DFT results

## cubic Y2O3 (Ia-3), Zr on Y's site next to interstitial O, charge 0, spin 1/2, on the Y site with 6 O at a mean 2.28 Å, about C1 symmetry, nucleus: Y with 6 O at 2.25 to 2.30 Å, 4.15 Å from the atom with the most spin
DD-PBE0 on HSE06 geometries results
remark: this charge is never the stable one; the isotropic part lacks core polarization
⁸⁹Y isotropic hyperfine coupling constant: -4.08 MHz
A_dip(⁸⁹Y) (A∥ = A_iso + 2A_dip): -1.50 MHz